{"compound": "CeAgZnAs2", "space_group": "P3m1", "method": "r2SCAN+rVV10", "bulk modulus [GPa]": 77}
{"compound": "ScZr5N6", "space_group": "C2/m", "method": "PBEsol", "bulk modulus [GPa]": 261}
{"compound": "Hf2Ga2Al", "space_group": "Fdd2", "method": "r²SCAN", "bulk modulus [GPa]": 130}
{"compound": "Zr4V4Ni3Ru", "space_group": "Pm", "method": "r²SCAN", "bulk modulus [GPa]": 160}
{"compound": "HfZr2N", "space_group": "C222_1", "method": "r2SCAN+rVV10", "bulk modulus [GPa]": 151}
{"compound": "Pd2BiTe", "space_group": "P-6m2", "method": "r²SCAN", "bulk modulus [GPa]": 103}
{"compound": "double perovskite La2MgTiO6", "method": "r²SCAN", "bulk modulus [GPa]": 158}
{"compound": "ordered Ba0.875Ca0.125W2O6", "space_group": "C2/m", "method": "r2SCAN+U", "bulk modulus [GPa]": 89}
{"compound": "Li3Cu4Si2", "space_group": "P-3m1", "method": "r²SCAN", "bulk modulus [GPa]": 94}
{"compound": "Ir2ZnSi", "space_group": "Fm-3m", "method": "r²SCAN", "bulk modulus [GPa]": 270}
{"compound": "Zn7Mo6O24", "space_group": "P-1", "method": "r2SCAN+U", "bulk modulus [GPa]": 49}
{"compound": "ScMoO4", "space_group": "Pbcn", "method": "r²SCAN", "bulk modulus [GPa]": 188}
{"compound": "L21 CeAu2In", "method": "r²SCAN", "bulk modulus [GPa]": 85}
{"compound": "NiAs-type VP", "space_group": "P63/mmc", "method": "PBEsol", "bulk modulus [GPa]": 187}
{"compound": "Zr2Ni3Si", "space_group": "P63/mmc", "method": "PBEsol", "bulk modulus [GPa]": 181}
{"compound": "ScCu6Si2", "space_group": "P4/mmm", "method": "r²SCAN", "bulk modulus [GPa]": 140}
{"compound": "Sr3Al3N5", "space_group": "P-1", "method": "r²SCAN", "bulk modulus [GPa]": 113}
{"compound": "ScIn3Se6", "space_group": "R3", "method": "r²SCAN", "bulk modulus [GPa]": 68}
{"compound": "Hf3CuO", "space_group": "Cmcm", "method": "r²SCAN", "bulk modulus [GPa]": 170}
{"compound": "Zr5Pb3B", "space_group": "P63/mcm", "method": "r²SCAN", "bulk modulus [GPa]": 107}
{"compound": "Pd3Sb", "space_group": "Pmma", "method": "r²SCAN", "bulk modulus [GPa]": 160}
{"compound": "Fe5CoGa6", "space_group": "P2/m", "method": "r²SCAN", "bulk modulus [GPa]": 143}
{"compound": "SrMg4Ag", "space_group": "Pmma", "method": "r²SCAN", "bulk modulus [GPa]": 35}
{"compound": "CuBeGaSe3", "space_group": "Cm", "method": "r²SCAN", "bulk modulus [GPa]": 72}
{"compound": "Li2ZrWO6", "space_group": "R3", "method": "r²SCAN", "bulk modulus [GPa]": 120}
{"compound": "cubic SrSnO3", "space_group": "Pm-3m", "method": "r2SCAN+rVV10", "bulk modulus [GPa]": 171}
{"compound": "Sc5Cu2", "space_group": "C2/c", "method": "r²SCAN", "bulk modulus [GPa]": 65}
{"compound": "ordered AuIn0.5Al0.5O2", "space_group": "P-3m1", "method": "r²SCAN", "bulk modulus [GPa]": 161}
{"compound": "ordered Hf0.25Ti0.75C", "space_group": "Cmmm", "method": "r²SCAN", "bulk modulus [GPa]": 255}
{"compound": "Sc6GaSi2", "space_group": "P-62m", "method": "r²SCAN", "bulk modulus [GPa]": 82}
{"compound": "Pt4Cu3Sn", "space_group": "I4/mmm", "method": "r²SCAN", "bulk modulus [GPa]": 207}
{"compound": "AgGe63", "space_group": "P-43m", "method": "r²SCAN", "bulk modulus [GPa]": 69}